First-principles data

crystal & symmetry & case & theory & remark & enthalpy relative to the P42/mnm phase [meV atom⁻¹] \\
\hline
CaH₂ & No. 137 & external pressure of 16 GPa & PW91 & doubtful: it includes the strain energy of another functional's geometry & -243.6 \\